First-principles data

Hg substituting for Ga in RuPdGaAl (Pmmm) (1 in 8) was studied in r2SCAN+SOC, where its density of states within about 0.4 eV of the Fermi level equals 0.267 states/eV per atom.
luzonite Cu3AsS4 was studied in TM, where its density of states within about 0.4 eV of the Fermi level equals 0.194 states/eV per atom.